Crystal & Space group & Case & Method & ε(0) & observed \\
\hline
tetragonal BeZnTe$_2$ (beryllium zinc telluride) & #115 & [001] axis strained uniaxially by -0.75% & GGA-PBEsol & 10.1 & - \\
rock-salt silver(I) chloride & #225 & [111] axis strained uniaxially by -0.8% & GGA-PBEsol & 12.4 & unstrained AgCl (Fm-3m): static permittivity = 11.2 (293 K, at 10 kHz) \\
CaC2-type barium dioxide & - & - & GGA-PBEsol & 15.9 & static permittivity = 10.7 (298 K, at 2 MHz) \\
monoclinic Zn$_2$CdMgBa$_2$Se$_6$ & #12 & +0.8% isotropic strain within the (010) plane & r²SCAN & 15.5 & - \\
orthorhombic CsRbAgSb (cesium rubidium silver antimonide) & #40 & -1.5% isotropic strain within the (001) plane & r²SCAN & 10.5 & - \\
orthorhombic K$_2$Li$_2$TiSe$_4$ (potassium lithium titanium selenide) & #21 & sheared by +0.75% between the [100] and [001] axes & r²SCAN & 10.7 & - \\
hexagonal NaLiNb$_2$O$_4$ (sodium lithium niobium oxide) & #187 & (2+2) SL & GGA-PBEsol & 12.6 & - \\
SrCa3S4 & Cmmm & - & r²SCAN & 11.0 & - \\